DFT results

Be13C5N2 [P4/mmm] / AFQMC on cohesion (with the RPA's size correction) / cohesive energy by AFQMC 5.10 eV per atom / share of the cohesive energy that comes from correlation 26 %